With WC, we obtain for a neutral Li vacancy (site 2 of 5) in Li8TeSe3O16 (P2) (28-atom cell) a net spin magnetisation per cell of 1 μB and a maximum local spin moment of 0.365 μB. With DD-PBE0, we obtain for the Eu_La defect in Ba2LaTaO6 (R-3) (1 in 4) a net spin magnetisation per cell of 6 μB and a maximum local spin moment of 5.902 μB. With mBEEF, we obtain for the neutral Ta_Mo defect (next to 6 Se) in Ta2Mo2Se5Te3 (P3m1) (36-atom cell) (remark: doubtful) a net spin magnetisation per cell of 5.202 μB. Calculations on Ti substituting for Mg (site 2 of 2) in beta-MgMoO4 (C2/m) (1 in 4) with PBEsol+SOC yield a net spin magnetisation per cell of 1.996 μB, a maximum local spin moment of 0.752 μB and a largest absolute orbital contribution to an atom's magnetic moment of 0.038 μB. With SCAN+rVV10, we obtain for the Bi_Se defect (next to 3 Zr) in HfZrS2Se2 (P2/m) (1 in 8) (remark: doubtful) a net spin magnetisation per cell of 0.052 μB and a maximum local spin moment of 0.011 μB. With HSE06 hybrid DFT, we obtain for the neutral Cd_As defect (8-fold site) in CsMg2Cd2As3 (Pmmm) (32-atom cell) (remark: doubtful) a net spin magnetisation per cell of 0.000 μB and a maximum local spin moment of 0.000 μB. With DFT-LDA, we obtain for a neutral P vacancy in InGaAl2P4 (I-4) (32-atom cell) (remark: doubtful) a net spin magnetisation per cell of 0.328 μB and a maximum local spin moment of 0.094 μB. Calculations on the Rb_Cs defect (8-fold site) in Cs3MnH5 (I4/mcm) (1 in 12) with r2SCAN+rVV10 yield a net spin magnetisation per cell of 20 μB and a maximum local spin moment of 3.687 μB. With HSE12s, we obtain for the Bi_Ti defect (3-fold site) in Ti2Mo2S7Te (P3m1) (1 in 8) (remark: doubtful) a net spin magnetisation per cell of 1.866 μB. With r2SCAN meta-GGA, we obtain for the neutral N_i defect in Sr3VN3 (Cmcm) (28-atom cell) a net spin magnetisation per cell of 1 μB. Calculations on the neutral V_Cd defect (site 2 of 3) in cadmium monosulfide (R3m) (24-atom cell) with r2SCAN+D3(BJ) (remark: doubtful: the moment doesn't fit the electron count, so bands are partly filled on this k-mesh) yield a net spin magnetisation per cell of 1.731 μB and a maximum local spin moment of 0.340 μB. With DFT (PBEsol), we obtain for Fe substituting for Ru (site 4 of 4) in Ru7Ir3 (P-6m2) (4.76% Fe) (remark: doubtful) a net spin magnetisation per cell of 1.082 μB. Calculations on the Li_C defect in SiC2N4 (Pn-3m) (1 in 16) with r2SCAN+rVV10 yield a net spin magnetisation per cell of 3 μB and a maximum local spin moment of 0.948 μB. Calculations on Pb substituting for Al in Ag2AlBO4 (I-4) (1 in 4) with DFT (PBEsol) (remark: doubtful: the moment doesn't fit the electron count, so bands are partly filled on this k-mesh) yield a net spin magnetisation per cell of 0.783 μB and a maximum local spin moment of 0.087 μB. With DFT-LDA, we obtain for a vanadium atom occupying a Zn lattice site in sphalerite zinc telluride (12.5% V) a net spin magnetisation per cell of 3 μB and a maximum local spin moment of 2.341 μB. With r2SCAN+D4, we obtain for the Zn_Si defect in ringwoodite (dimagnesium silicate) (1 in 8) a net spin magnetisation per cell of 2 μB and a maximum local spin moment of 0.297 μB. Calculations on the Ir_Si defect (4-fold site) in BaSi4O9 (P-6c2) (1 in 8) with PBEsol+SOC yield a net spin magnetisation per cell of 0.968 μB, a maximum local spin moment of 0.507 μB and a largest absolute orbital contribution to an atom's magnetic moment of 0.230 μB. With r2SCAN meta-GGA, we obtain for the As_S defect (next to 2 Mo and 1 W) in WMo3S4Se4 (Imm2) (12.5% As) (remark: doubtful: the moment doesn't fit the electron count, so bands are partly filled on this k-mesh) a net spin magnetisation per cell of 0.653 μB and a maximum local spin moment of 0.123 μB. Calculations on the neutral V_As defect in InGa3P3As (Amm2) (32-atom cell) with AM05 (remark: doubtful: the moment doesn't fit the electron count, so bands are partly filled on this k-mesh) yield a net spin magnetisation per cell of 0.596 μB and a maximum local spin moment of 0.073 μB. Calculations on the Sb_Li defect in layered lithium niobite (1 in 8) with DFT (PBEsol) yield a net spin magnetisation per cell of 2 μB and a maximum local spin moment of 0.478 μB. With GAM, we obtain for the neutral In_P defect (site 1 of 3) in In4Al2P3As3 (P3m1) (48-atom cell) (remark: doubtful) a net spin magnetisation per cell of 0.222 μB and a maximum local spin moment of 0.038 μB. Calculations on the Mo_Ge defect in LT-TiPtGe (12.5% Mo) with DFT-LDA yield a net spin magnetisation per cell of 2 μB and a maximum local spin moment of 0.776 μB. With r2SCAN meta-GGA, we obtain for the neutral F_i defect in RbAuF6 (R-3) (24-atom cell) a net spin magnetisation per cell of 1 μB and a maximum local spin moment of 0.693 μB. Calculations on the B_Si defect (site 4 of 5) in Ti3Si5C8 (Pm) (1 in 10) with DFT (PBEsol) yield a net spin magnetisation per cell of 0.970 μB and a maximum local spin moment of 0.153 μB. With DFT-LDA, we obtain for the P_Se defect (site 2 of 6) in MgCd2Se3 (Cm) (1 in 12) (remark: doubtful) a net spin magnetisation per cell of 0.383 μB and a maximum local spin moment of 0.075 μB. Calculations on the Se_Cl defect in CsClF6 (R-3m) (1 in 4) with r2SCAN meta-GGA yield a net spin magnetisation per cell of 1 μB and a maximum local spin moment of 0.193 μB. With rVV10, we obtain for the Au_Sn defect in 2H-stannic sulfide (P-3m1) (1 in 9) (remark: doubtful) a net spin magnetisation per cell of 0.333 μB and a maximum local spin moment of 0.086 μB. Calculations on a neutral As vacancy (site 4 of 4) in Al3As2Sb (Pm) (48-atom cell) with r2SCAN meta-GGA yield a net spin magnetisation per cell of 1 μB and a maximum local spin moment of 0.135 μB. Calculations on the Pd_Li defect in lithium rubidium molybdate (Cc) (1 in 4) with DFT (PBEsol) yield a net spin magnetisation per cell of 1 μB and a maximum local spin moment of 0.535 μB. Calculations on the Ni_Au defect (4-fold site) in FrAuCl3 (I4/mmm) (1 in 8) with r2SCAN+rVV10 yield a net spin magnetisation per cell of 1 μB and a maximum local spin moment of 1.086 μB. With WC, we obtain for the La_Mo defect (site 2 of 2) in beta′-molybdic anhydride (1 in 8) a net spin magnetisation per cell of 3 μB and a maximum local spin moment of 0.498 μB. Calculations on the Na_Zn defect in wurtzite zinc monosulfide (1 in 18) with vdW-DF2 (remark: doubtful) yield a net spin magnetisation per cell of 0.230 μB and a maximum local spin moment of 0.023 μB.